Calculated properties

compound; space group; system; theory; remark; result
AlB2-type NbB2; P6/mmm, no. 191; structure optimized with r2SCAN; r2SCAN + Boltzmann transport with a constant relaxation time; this method missed its lab check on Hall coefficients for a constant mean free path; "ordinary Hall coefficient R_0 at 295 K in a weak field parallel to a (negative for electron-like carriers) -1.29 ×10⁻¹⁰ m³/C; low-field ordinary R_H (295 K, H ∥ c) -0.773 ×10⁻¹⁰ m³/C; ordinary Hall coefficient R_0 in the weak-field limit at 295 K, averaged over directions (negative for electron-like carriers) -1.12 ×10⁻¹⁰ m³/C"
amorphous In-Ga oxide (In:Ga = 3:1); -; "O atom (bonded to 1 In and 2 Ga; 3.20 Å from the defect) at an O vacancy (charge 0; the missing O was bonded to 2 In and 1 Ga; nearest metals Ga at 1.6 Å, In at 2.0 Å, In at 2.6 Å, In at 2.9 Å and In at 3.7 Å)"; r2SCAN; "such values missed their lab check; a learned potential made the glass"; "¹⁷O QCC (C_Q) 3.98 MHz; quadrupole asymmetry parameter η 0.64"
layered hexagonal GaN doped with 8.33 cat% Lu, held flat; -; +1% biaxial strain relative to the wurtzite phase's (0001) plane, one Ga44Lu4N48 SQS cell; HSE06 on r2SCAN+rVV10 geometries; not checked against measurements; "valence band offset (this phase's VBM minus the wurtzite film's, aligned on the anions) 0.43 eV; CBM relative to the wurtzite film's CBM (anion-aligned) 0.25 eV"
single Br atom adsorbed on Si-terminated C54 TiSi2(111) at a precoverage of 18.4 Si nm⁻²; -; 1.36 nm² of surface per periodic cell; optB88-vdW//rev-vdW-DF2; "the same calculation in rev-vdW-DF2 missed its lab check on clean surfaces; the surface itself rearranges; the layer rearranges into a lower form than its reference; an adsorbed state may be short-lived; the layer is metastable"; "E_ads (negative if bound) -3.83 eV; ΔE_ads relative to the clean surface (positive = weaker adsorption) -0.98 eV"
(11-20) facet of α-AlF3; -; reaction AlCl* + F* + HCl(g) → AlCl2* + HF(g) at a top Al atom (originally bonded to 5 F), simulation cell with a 1.39 nm² cross-section parallel to the surface; r2SCAN+rVV10; "not checked against measurements; a state may be metastable"; ligand uptake energy (negative = exothermic) 0.78 eV
bilayer of α-In2Se3 (fourfold side up) on α-In2Se3 (fourfold side down) midway between AbBcA BaCcB and AbBcA CbAaC stacking; -; out-of-plane pressure of 2 GPa, stacking labeled bottom to top, anions in uppercase; optB86b-vdW; "not checked against measurements; a layer's own planes slip at some shifts, so it may keep its form only by symmetry; sensitive to the choice of valence shells"; "energy (enthalpy) relative to AbBcA BaCcB stacking 47.41 meV per unit cell; d_int (distance between the layers' facing atomic planes) 2.771 Å"
a-Al2O3 with a surface OH coverage of 7.2 per nm²; -; "reaction [C2F3O2]* + MoO2Cl2 → Cl* + [C2F3O2]MoO2Cl* at a full inhibitor layer of CF3COOH (bound by CF3COOH + OH* → C2O2F3* + H2O; 3.6 per nm²), less one molecule per cell,, 1.11 nm² surface unit cell, gas-phase pressure of 10 Pa"; transition-state theory on r2SCAN+rVV10; "not checked against measurements; in the adsorbed product the ligand only bridges to the surface; one patch of a glass that a learned potential made; the product can fall back, so it assumes a further step that takes 1 s; the slab has a lower form; with estimated vibrations"; "log10 of the net turnover frequency in s⁻¹ at 250 °C, neglecting competing reactions -16.8; log10 of the net turnover frequency in s⁻¹ at 400 °C, neglecting competing reactions -16.3; log10 of the net turnover frequency in s⁻¹ at 550 °C, neglecting competing reactions -16.0"
bare MgO(100) surface; -; "surface Mg atom (bonded to 5 O, and to F of the adsorbate; 0.1 Å above the adsorbate-free surface's top heavy atom; one of 4 alike) beside intact adsorbed WF6, surface concentration Γ = 0.71 nm⁻²"; PBEsol ΔSCF on r2SCAN+rVV10 geometries; "its lab check passed, but had no case like this; its calibration, in a metal, may not carry over; a bond of the surface opens"; Mg 2p3/2 core-level binding energy (CLBE, from the surface's pre-adsorption vacuum level, aligned to one measured peak) 53.80 eV
interstitial H in a non-crystalline In-Ga-Zn mixed oxide (In:Ga:Zn = 2:2:1 by moles of metal); -; structure 4, 168 atoms per cell; r2SCAN + transition-state theory; "a learned potential made the glass; the activation energy is too high, to judge by measurements"; "log₁₀(D / cm² s⁻¹) in charge state +1 at 100 °C -18.9; log₁₀(D / cm² s⁻¹) in charge state +1 at 200 °C -15.4; log₁₀(D / cm² s⁻¹) in charge state +1 at 300 °C -13.1; log₁₀(D / cm² s⁻¹) in charge state +1 at 400 °C -11.6"
phosphorus atom replacing sulfur in a free-standing 1T-PtS2 monolayer; -; -; HSE06; such sites, shapes and spins missed their lab check; "total spin magnetization for charge state +1 0.0 μ_B; nearest-neighbour P–Pt distance in charge state +1 2.24 Å; Bader charge on P (q = +1) 0.56 e; total spin magnetization for charge state 0 1 μ_B; nearest-neighbour P–Pt distance in charge state 0 2.30 Å; Bader charge on P (q = 0) 0.38 e"
SiH3 adsorbed on bare Mo(110); -; coverage 0.89 per nm², reacted: split into SiH (on Mo) and 2 × H (on Mo), 2 Si-H bonds opened; rev-vdW-DF2; "the same calculation in r2SCAN+rVV10 missed its lab check; other products may be lower"; reactive chemisorption energy, gas-phase reference (negative = exothermic) -4.57 eV
the aqueous cleavage of the Si-N bond of Si(OH)2F-NHSiH3 (a cluster model of silicon nitride) by water (helped by H3PO4); -; 3 further explicit waters, etchant at 1 mol/L, associative path; r2SCAN-D4/SMD//B3LYP-D4; "this method missed its lab check; ωB97M-V's Si-N barriers are far below those from measured etch rates"; "ΔG‡ at 25 °C (maximum rise in G from the reactants or any prior minimum) 32.0 kJ mol⁻¹; log10 k (Eyring, per bond, k in s⁻¹, 25 °C, 1 M etchant) 7.2"